Simulation summary

At the DFT (LDA) level, a (110) thin film of Cr4Al (thickness ≈ 9 Å, indexed as {310} in the underlying cubic cell, V substituted for the outermost Cr) shows a DOS within ~0.2 eV of EF of 0.837 states/eV per atom.

According to DFT-PBEsol, the orthorhombic Ga3As2Sb (110) surface in Cmc21, #36 (8.1-Å-thick slab) has a calculated direct band gap of 1.370 eV.

According to DFT-PBEsol, orthorhombic Sc3Hf4Zr4 in Immm, #71 has a Debye temperature from elastic constants of 251.4 K.

According to DFT (LDA), tetragonal LaAgOSe in P4/nmm, #129 (remark: doubtful: it includes the strain energy of another functional's geometry) has an E_f of -2.15 eV atom⁻¹.

According to DFT-PBEsol, a neutral Ni vacancy (next to 2 Fe and 10 Ni) in FeNi7 in I4/mmm (32-atom cell, Fe-rich) has a ΔEf of 1.80 eV.

According to DFT-r2SCAN, the rhombohedral PdCu2Sn4 (10-11) surface in R-3m, #166 (3.7-Å-thick slab) has a mean distance to the closest neighbouring atom of 2.559 Å, a geometric slab thickness excluding atomic radii of 2.365 Å and a shortest interatomic distance of 2.522 Å.

At the DFT-r2SCAN level, Te replacing Br (Te_Br) (3-fold site) in monoclinic KBr2Cl in Cm, #8 (site fraction 1/16) shows a cell spin magnetic moment of 1 μ_B and a maximum atom-resolved spin moment of 0.396 μ_B.

At the r2SCAN+D3(BJ) level, trigonal HfSn4S2Se8 in P3m1, #156 shows an E_f of -0.69 eV atom⁻¹.

According to HSE12, the hexagonal CaAu3Zn3 (0001) surface in P63/m, #176 (8.4-Å-thick slab) has a DOS within ~0.2 eV of EF of 0.310 states/eV per atom.

According to DFT-PBEsol, a neutral N vacancy (site 2 of 3) in Sr2LaNbN4 in Pmn21 (32-atom cell, from the pure elements) has a ΔEf of 3.26 eV.

According to DFT-r2SCAN, the neutral As vacancy (V_As) in rhombohedral YScAsSe in R3m, #160 (28-atom supercell) has an average nearest-neighbor outward relaxation at the defect site of 0.011 Å and a maximum host-atom displacement of 0.050 Å.

According to MS-PBEl, AgNiSO4F in P-1 has a maximum atom-resolved spin moment of 1.730 μ_B.